{"compound": "rhombohedral BaO3Ti", "space_group": "R3m", "system": "interstitial Mo atom", "method": "r²SCAN", "remark": "this charge state isn't settled", "Mo–O nearest-neighbour bond length for charge 0 [Å]": 2.13}